| Compound | Space group | Case | Theory | Remark | Result |
|---|---|---|---|---|---|
| gas-phase electron-impact dissociative ionization Si₂H₆ + e⁻ → H⁺ + Si₂H₅ + 2e⁻ | - | - | PBE0-D3(BJ)//ωB97X-D3(BJ) | not checked against measurements | thermochemical threshold energy at 0 K 17.22 eV |
| Ru-site Cu in amorphous Ru₅₀Ti₅₀ | - | mean over sites | DFT-r2SCAN | a learned potential made the glass | Bader charge of Cu -0.71 e; Bader volume of Cu 15.3 Å³; magnetic moment of Cu 0.0 μB; distance from Cu to its nearest atom 2.53 Å |
| cubic BN | F-43m | Sn(B), charge +1 | r2SCAN + T-matrix | not checked against measurements; the defect's scattering is probably a little low; a weak resonance can come from the cell's size | resonant phonon-scattering frequency 5.4 THz |
| H2O2 adsorbed on hydroxylated rutile SnO2(110), with 4.7 terminal OH and 4.7 bridging OH per nm² | - | coverage 0.78 per nm², intact | RPBE-D3//r2SCAN+rVV10 | not checked against measurements; depends on the slab's thickness | adsorption energy (negative if bound) -0.52 eV |